Calculated properties

We ran GGA-PBEsol on Au$_2$As$_2$P (C2/m) and found that its excess enthalpy over a mechanical mixture of C2/m Au$_2$P$_3$ and C2/m Au$_2$As$_3$ is 65.59 meV/atom.